## SrRu2Ga2C in P4/mmm
r2SCAN results
interband ε2 (3 eV): 11
interband ε2 (5 eV): 6.7

## Ba<sub>4</sub>ZnGa in P4/mmm
r2SCAN+rVV10 results
interband ε2 (3 eV): 5.3
interband ε2 (5 eV): 2.8

## Ti<sub>2</sub>RuAl in P4/mmm
r2SCAN results
interband ε2 (0.5 eV): 46
interband ε2 (0.75 eV): 41
interband ε2 (1 eV): 32
interband ε2 (1.25 eV): 32
interband ε2 (1.5 eV): 32
interband ε2 (2 eV): 26

## MgIr<sub>2</sub>Ge<sub>2</sub> in P4/nmm
r2SCAN results
interband ε2 (0.5 eV): 39
interband ε2 (0.75 eV): 36
interband ε2 (1 eV): 26
interband ε2 (1.25 eV): 29
interband ε2 (1.5 eV): 28
interband ε2 (2 eV): 20

## ScZrS<sub>3</sub> in P2<sub>1</sub>/m
r2SCAN results
interband ε2 (0.5 eV): 9.8
interband ε2 (0.75 eV): 17
interband ε2 (1 eV): 7.8
interband ε2 (1.25 eV): 5.1
interband ε2 (1.5 eV): 2.4
interband ε2 (2 eV): 1.3

## CaRu<sub>2</sub>GeAs in I4mm
r2SCAN results
interband ε2 (3 eV): 11
interband ε2 (5 eV): 7.7

## V<sub>2</sub>CSe in P6<sub>3</sub>/mmc
r2SCAN results
interband ε2 (3 eV): 12
interband ε2 (5 eV): 14

## ScTiRu<sub>2</sub> in P4/mmm
r2SCAN results
interband ε2 (0.5 eV): 23
interband ε2 (0.75 eV): 18
interband ε2 (1 eV): 5.7
interband ε2 (1.25 eV): 3.5
interband ε2 (1.5 eV): 9.2
interband ε2 (2 eV): 27

## NaGaPo<sub>2</sub> in I4/mcm
r2SCAN+rVV10 results
interband ε2 (3 eV): 12
interband ε2 (5 eV): 10

## Nb5ZnSb2 in I4/mcm
r2SCAN results
interband ε2 (3 eV): 15
interband ε2 (5 eV): 9.9

## zinc monoantimonide in P-1
r2SCAN+rVV10 results
interband ε2 (3 eV): 19
interband ε2 (5 eV): 7.7

## Sc<sub>4</sub>TiRh<sub>5</sub> in P4/mmm
r2SCAN results
interband ε2 (0.5 eV): 87
interband ε2 (0.75 eV): 53
interband ε2 (1 eV): 32
interband ε2 (1.25 eV): 25
interband ε2 (1.5 eV): 18
interband ε2 (2 eV): 11

## Ag3Au3In in P63/m
r2SCAN results
interband ε2 (3 eV): 6.0
interband ε2 (5 eV): 4.1

## Ca<sub>3</sub>PdIn<sub>3</sub>Ge<sub>2</sub> in P-62m
r2SCAN results
interband ε2 (0.5 eV): 17
interband ε2 (0.75 eV): 21
interband ε2 (1 eV): 22
interband ε2 (1.25 eV): 28
interband ε2 (1.5 eV): 27
interband ε2 (2 eV): 30

## Y<sub>2</sub>NiRu<sub>3</sub> in R-3m
r2SCAN results
interband ε2 (3 eV): 16
interband ε2 (5 eV): 8.2

## TiPdPt in Pnma
r2SCAN results
interband ε2 (0.5 eV): 59
interband ε2 (0.75 eV): 41
interband ε2 (1 eV): 40
interband ε2 (1.25 eV): 36
interband ε2 (1.5 eV): 31
interband ε2 (2 eV): 27

## Ba4RhO in Cmcm
r2SCAN results
interband ε2 (0.5 eV): 18
interband ε2 (0.75 eV): 21
interband ε2 (1 eV): 19
interband ε2 (1.25 eV): 11
interband ε2 (1.5 eV): 9.1
interband ε2 (2 eV): 8.9

## Ca<sub>5</sub>Au<sub>4</sub>Ge in P4/mmm
r2SCAN results
interband ε2 (0.5 eV): 59
interband ε2 (0.75 eV): 19
interband ε2 (1 eV): 15
interband ε2 (1.25 eV): 16
interband ε2 (1.5 eV): 10
interband ε2 (2 eV): 3.5

## Sr2RhCu in R3m
r2SCAN+rVV10 results
interband ε2 (0.5 eV): 61
interband ε2 (0.75 eV): 38
interband ε2 (1 eV): 19
interband ε2 (1.25 eV): 13
interband ε2 (1.5 eV): 13
interband ε2 (2 eV): 13

## LaYPt<sub>2</sub> in Amm2
r2SCAN results
interband ε2 (0.5 eV): 60
interband ε2 (0.75 eV): 38
interband ε2 (1 eV): 20
interband ε2 (1.25 eV): 13
interband ε2 (1.5 eV): 10
interband ε2 (2 eV): 11

## La<sub>3</sub>Cu<sub>2</sub>Si<sub>4</sub> in C2/m
r2SCAN results
interband ε2 (3 eV): 13
interband ε2 (5 eV): 9.6

## Y<sub>2</sub>Pd<sub>5</sub>In in I4mm
r2SCAN results
interband ε2 (0.5 eV): 52
interband ε2 (0.75 eV): 77
interband ε2 (1 eV): 44
interband ε2 (1.25 eV): 34
interband ε2 (1.5 eV): 25
interband ε2 (2 eV): 16

## Ag<sub>5</sub>GaAl<sub>6</sub> in C2/m
r2SCAN results
interband ε2 (0.5 eV): 150
interband ε2 (0.75 eV): 85
interband ε2 (1 eV): 51
interband ε2 (1.25 eV): 37
interband ε2 (1.5 eV): 29
interband ε2 (2 eV): 19

## Y<sub>8</sub>Pt<sub>3</sub>AsTe<sub>4</sub> in R-3m
r2SCAN+rVV10 results
interband ε2 (0.5 eV): 50
interband ε2 (0.75 eV): 23
interband ε2 (1 eV): 13
interband ε2 (1.25 eV): 8.1
interband ε2 (1.5 eV): 5.5
interband ε2 (2 eV): 3.0